Simulation summary

compound  symmetry  system  experiment  functional  computed band gap [eV]
YZnIn5  P4/mmm, #123  -  -  r²SCAN+SOC  0.00
ordered Hf0.5Zr0.5Mn2  F-43m, #216  -  -  TM  0.00
β-Si3N4  -  uniaxial strain ε = -1.5% along [11-20]  unstrained Si3N4 (amorphous): band gap = 5.0 eV (298 K)  HSE06  5.71
CoAsO4  C2/m  -  -  PBEsol0  4.90
MgZnSi2SbP3  P1, #1  -  -  HISS  1.88
C49 ZrSi2  -  -2% (001) biaxial strain  unstrained ZrSi2 (Cmcm): band gap = 0 eV (metallic, no gap)  HSE06  0.00
ordered CdS0.2Te0.8  I-4, #82  strained +1.12% in shear between [001] and [110]  -  HSE06  1.51
Pb3Zn2Te5  R3m, #160  -  -  HISS+SOC  0.95
PbZn2CdSe2Te2  Cm  -  -  OFR2  1.10
LaPtAs  I41md, #109  -1.5% (110) biaxial strain  -  HSE06  0.00
Y2Zr2PbSb  Imma, #74  -  -  HSE06  0.00
MgBeHg2S4  I-42m, #121  -  -  HSE06  2.12
Sr2Mg3O5  Immm, #71  uniaxially strained by +1.6% along [001], zero transverse strain  -  HISS  4.18
cubic diamond (C)  -  strained +1.12% in shear between [001] and [110]  unstrained C (diamond, Fd-3m): band gap = 5.5 eV (bulk)  LDA  4.15
CaSrF2  R-3m  -  -  sX-LDA  0.00
La2NCl  R-3m, #166  -  -  HSE03+SOC  0.00